Calculated properties

According to SevenNet-l3i5 (machine-learned potential), ordered AlGaS0.5Te2.5 (space group Cm) (remark: without LO-TO splitting) has a highest optical phonon frequency at Γ of 363 cm-1.
At the DFT-PBEsol level, Y3Fe3Sn (space group Cmcm) shows a longitudinal sound velocity v_l (polycrystalline) of 4.633 km s⁻¹, a v_t (polycrystal) of 2.434 km s⁻¹ and a Debye characteristic temperature from elastic data of 301.7 K.